Calculated properties

| formula | symmetry | functional | result |
|---|---|---|---|
| HfBe2 | P6/mmm | DFT (r2SCAN) | partial DOS of Hf 5d states at E$_{F}$ per eV and Hf atom 0.85 |
| Y$_{6}$ZnTe$_{3}$Se$_{2}$ | C2/m, No. 12 | r²SCAN+rVV10 | partial DOS of Y 4d states at E$_{F}$ per eV and Y atom 0.57; partial DOS of Zn 3d states at E$_{F}$ per eV and Zn atom 0.025; partial DOS of Te 5s states at E$_{F}$ per eV and Te atom 0.005; partial DOS of Te 5p states at E$_{F}$ per eV and Te atom 0.083; partial DOS of Se 4p states at E$_{F}$ per eV and Se atom 0.045 |
| BiSc$_{6}$Se$_{4}$ | Cmcm, No. 63 | DFT (r2SCAN) | partial DOS of Bi 6s states at E$_{F}$ per eV and Bi atom 0.011; partial DOS of Bi 6p states at E$_{F}$ per eV and Bi atom 0.068; partial DOS of Sc 3d states at E$_{F}$ per eV and Sc atom 1.14; partial DOS of Se 4p states at E$_{F}$ per eV and Se atom 0.065 |
| La$_{2}$Sc$_{2}$Sn$_{2}$O | I4/mmm, No. 139 | DFT (r2SCAN) | partial DOS of La 5d states at E$_{F}$ per eV and La atom 0.36; partial DOS of La 4f states at E$_{F}$ per eV and La atom 0.063; partial DOS of Sc 3d states at E$_{F}$ per eV and Sc atom 0.50; partial DOS of Sn 5s states at E$_{F}$ per eV and Sn atom 0.004; partial DOS of Sn 5p states at E$_{F}$ per eV and Sn atom 0.14; partial DOS of O 2p states at E$_{F}$ per eV and O atom 0.032 |